DFT results

rev-vdW-DF2 run on Mo(CO)4* on Mo(110) finished: sum of net atomic Bader charges over the adsorbate = -3.43 e, ΔΦ (after minus before adsorption) at one adsorbate per 1.12 nm² = 0.32 eV, highest harmonic vibrational frequency of the adsorbate = 1490 cm^-1
PBEsol ΔSCF on HSE06 geometries run on amorphous ZrO2 film on amorphous Al2O3, Al atom (bonded to 5 O at 1.82 to 1.97 Å; 1.6 Å from the defect's centre; 0.1 Å into the amorphous ZrO2 from the interface) at an O vacancy (charge +1; spin moment 1 μB; 1.7 Å into the amorphous ZrO2 from the interface) in a stack (remark: atoms' shifts narrowly missed their lab check; one small model of the interface; the mean of any spin-split line; includes a wider rearrangement of the stack; the carrier is trapped on other atoms nearby; the frozen core made Al's shifts 12% off in test molecules; includes this model's interface dipole) finished: Al 2p XPS peak shift toward higher binding energy from the average position inside the amorphous Al2O3 before the defect is introduced = 0.34 eV
scalar-relativistic ωB97M-V run on two-atom system of uncharged Kr and Sr in free space, lowest state found, E(AB) − E(A) − E(B) (remark: not checked against measurements) finished: interaction energy ΔE_int at 1.3 Å = 70.51 eV, interaction energy ΔE_int at 1.4 Å = 50.37 eV, interaction energy ΔE_int at 1.5 Å = 36.21 eV, interaction energy ΔE_int at 1.6 Å = 26.17 eV, interaction energy ΔE_int at 1.8 Å = 13.72 eV, interaction energy ΔE_int at 2 Å = 7.182 eV
PBE0-D3(BJ) on r²SCAN+rVV10 geometries run on amorphous silicon oxyfluoride (SiOF) whose F atomic fraction is 7% (represented by Si36F8O68), reaction Si-F + HBr → Si-Br + HF of one molecule with one Si-F bond, one representative 1.57 Å bond, attacked Si coordinated by 1 F and 3 O, leaving F by 1 Si (remark: barely checked against measurements; the glass is a bond-switching model; probably about 0.2 eV too low, to judge by coupled cluster on molecules) finished: ΔE‡ (relative to the separated gas molecule and glass) = 1.71 eV, activation energy relative to the molecule's lowest-energy state next to the bond = 2.10 eV
LAK on r²SCAN geometries run on InGaZnO4 (amorphous), Ga atom (neighbours O at 1.90, 1.91, 1.91 and 2.01 Å; H at 1.73 Å; nearest metal Zn at 3.05 Å; 1.73 Å from the defect) at an O vacancy holding one H (charge +1; as H on metal; the missing O was bonded to 3 In and 1 Ga; nearest metals Ga at 1.9 Å, In at 2.2 Å, In at 2.4 Å, In at 2.6 Å and Ga at 3.6 Å) (remark: such values missed their lab check; a learned potential made the glass) finished: nuclear quadrupole coupling constant C_Q of ⁷¹Ga = 19.9 MHz, EFG tensor asymmetry = 0.20
r2SCAN meta-GGA run on H_i defect in amorphous In-Ga-Zn oxide, cation ratio In:Ga:Zn = 5:1:6, -1 charge state, H–Zn and H–In bond lengths 1.58 and 1.86 Å, shortest H···O distance 2.49 Å (remark: a learned potential made the glass; this method's wavenumbers just missed their lab check) finished: frequency of the highest harmonic H mode = 1817 cm^-1, Bader charge of H = -0.39 e
r²SCAN+rVV10 run on OH-terminated α-cristobalite SiO2(101) with 4.9 single Si-OH groups per nm², band of the skeletal bend at C bonded to Mo and O (mixed with the skeletal bend at Mo bonded to five C and O; the 3rd highest in wavenumber of 4 such; one mode per cell) at the reacting site after the step Mo(CO)6 → Mo(CO)5* + CO, in-plane cell area of 1.6 nm² (remark: the product may have lower forms) finished: assigned motion's contribution to the vibrational band = 61 %
DFT (PBEsol) run on Ni-site Si at the Σ11 symmetric tilt grain boundary with (113) boundary plane and [1-10] tilt axis in fluorite NiSi2, 0.72 nm² per antisite atom (remark: not checked against measurements) finished: ΔE_seg for the lowest-energy segregation site, bulk NiSi2 substitutional reference (negative = attractive) = -0.54 eV